Formula	Space group	System	Functional	Remark	σn (direct multiphonon, 300 K, q = +1) [cm²]
monoclinic hafnium(IV) oxide	-	O vacancy, oxygen site having 4 hafnium neighbours, mean distance 2.20 Å, excess of spin-up over spin-down worth 1 μB at charge +1 and 0 μB at charge 0, charge +1 relaxed to a metastable form	HISS + one-dimensional multiphonon theory with HSE06 coupling	other routes probably dominate; such values missed their lab check badly, and real capture can be far faster	1.3e-17
wurtzite GaN	P63mc	Ti on Ga's site, net spin 0 μB at charge +1 and 1 μB at charge 0	r2SCAN + one-dimensional multiphonon theory with HSE06 coupling	one charge would lose its carrier to a band; other routes probably dominate; depends on where the coupling is taken; such values missed their lab check badly, and real capture can be far faster	1.6e-23